| Crystal | Symmetry | Functional | Calculated density [g cm⁻³] | Formation energy ΔEcp relative to the most competing phases [meV atom⁻¹] | Cohesive energy per atom [eV per atom] |
|---|---|---|---|---|---|
| Ta3Sn2InO10 | P4/mmm, no. 123 | r²SCAN | 7.48 | 205 | 6.15 |